Computed values

With DFT-PBEsol, we obtain for scandium niobate (Cmmm) a hole mass (harmonic mean over directions) of 2.208 m_e. Calculations on WMoSe4 (P-6m2) (+2.4% biaxial strain in the (0001) plane, other dimensions held) with rev-vdW-DF2 yield a hole mass (harmonic mean over directions) of 0.847 m_e, an energy relative to the unstrained cell of 15.81 meV/atom and a mean in-plane stress, positive in tension of 4.807 GPa. With DFT (LDA), we obtain for CdO4Sn3 (P4mm) a hole mass (harmonic mean over directions) of 0.994 m_e. With AM05, we obtain for tetragonal hafnium oxide (remark: doubtful) a hole mass (harmonic mean over directions) of 1.255 m_e.